Simulation summary

Ga₅InN₆(100) in C2, monoclinic, 9.7 Å film by TASK -> electron affinity (EA) 3.6 eV
Cu2InGaSe2Te2 in C2, (100) surface, 14.7 Å film by DFT-r2SCAN -> electron affinity (EA) 3.8 eV
CdZn₂Te₃(100) in Cmc2₁, orthorhombic, 13.1 Å film by r2SCAN+rVV10 -> electron affinity (EA) 3.4 eV
CaSr₂O₃(10-10) in P-3m1, trigonal, 6.1 Å film by optB86b-vdW -> electron affinity (EA) 2.5 eV
SnZrS₄(110) in Imma, orthorhombic, 7.7 Å film by optB88-vdW -> electron affinity (EA) 5.5 eV
AuKBr₃, (100) slab, about 11 Å thick (on the ordered crystal's own axes), with Cl for the outermost Br by DFT-r2SCAN -> electron affinity (EA) 5.1 eV
AlIn₄P₄Sb(100) in Imm2, orthorhombic, 8.4 Å film by DFT-PBEsol -> electron affinity (EA) 4.1 eV
BaMnP2Se8 in P-3, (10-10) surface, 15.8 Å film by HISS -> electron affinity (EA) 6.0 eV
MgHgSe2 in I-42d, (110) surface, 8.5 Å film by DFT-r2SCAN -> electron affinity (EA) 4.2 eV
GaTaOCl₄, substitutional Br on the Cl site in a sheet, 1 in 16 by r2SCAN+SOC -> electron affinity (EA) 5.0 eV
In₃NP₂(110) in Cmc2₁, orthorhombic, 11.5 Å film by DFT-PBEsol -> electron affinity (EA) 4.5 eV
RbNa2NiO2 in I4/mmm, (100) surface, 4.6 Å film by DFT-r2SCAN -> electron affinity (EA) 1.5 eV
PdMnO₄ in C2/m, monoclinic, freestanding sheet, 2 layers by mTASK (remark: not the ground state) -> electron affinity (EA) 6.0 eV
ReLi₂Br₆ in P-31m, trigonal, freestanding sheet, 2 layers by rVV10 (remark: not the ground state) -> electron affinity (EA) 5.3 eV
Ca₂SF₂, (11-20) slab, about 10 Å thick (on the ordered crystal's own axes), with Pb for the outermost Ca by WC -> electron affinity (EA) 2.7 eV
Hg₂CdSeTe₂(100) in Cmc2₁, orthorhombic, 20.2 Å film by HISS+SOC -> electron affinity (EA) 4.5 eV
MnSbSe₂Br(001) in Pnma, orthorhombic, 12.7 Å film by r2SCAN+rVV10 (remark: not the ground state) -> electron affinity (EA) 4.3 eV
HgGa4As4S in R3m, (11-20) surface, 8.0 Å film by DFT-r2SCAN -> electron affinity (EA) 3.8 eV
Ba2SiO2S2 in P21/m, (010) surface, 15.1 Å film by DFT-r2SCAN -> electron affinity (EA) 2.0 eV
InS in R-3m, rhombohedral, freestanding sheet, 3 layers by r2SCAN+D3(BJ)-ATM+SOC -> electron affinity (EA) 4.6 eV
Pb₄S₂TeSe, freestanding sheet by HSE06@PBE (remark: doubtful) -> electron affinity (EA) 2.8 eV
CsC in Pnma, (010) surface, 7.4 Å film by vdW-DF2 (remark: doubtful: the cells may differ in a second way, such as a distortion that only some of them made, so their differences needn't come from the stated change) -> electron affinity (EA) 1.7 eV
Zn₂Cd₃SSe₄(11-20) in R3m, rhombohedral, 8.3 Å film by r2SCAN+D4 -> electron affinity (EA) 4.0 eV
Ga₂SeS, freestanding sheet by HISS -> electron affinity (EA) 3.4 eV
MoWS₃Se in Pm, monoclinic, freestanding sheet, 1 layer by r2SCAN+rVV10 (remark: doubtful) -> electron affinity (EA) 4.2 eV
SnB₂O₃F₂ in P31m, trigonal, freestanding sheet, 1 layer by r2SCAN+rVV10 (remark: doubtful) -> electron affinity (EA) 6.0 eV
MoSTe in Imm2, orthorhombic, freestanding sheet, 1 layer by rev-vdW-DF2 -> electron affinity (EA) 4.2 eV
Bi₂AcLi₃(11-20) in P-3m1, trigonal, 7.1 Å film by DFT-r2SCAN -> electron affinity (EA) 3.3 eV
TiSiC₂(11-20) in P3m1, trigonal, 6.5 Å film by DFT-PBEsol -> electron affinity (EA) 3.5 eV
ScY₃C₂Se₂(11-20) in P3m1, trigonal, 9.1 Å film by DFT (LDA) -> electron affinity (EA) 3.9 eV
AlPSe₃ in R3, rhombohedral, freestanding sheet, 2 layers by HSE06+D3(BJ) (remark: doubtful) -> electron affinity (EA) 3.6 eV
Rb₄SeTe(11-20) in R-3m, rhombohedral, 8.7 Å film by TM -> electron affinity (EA) 1.9 eV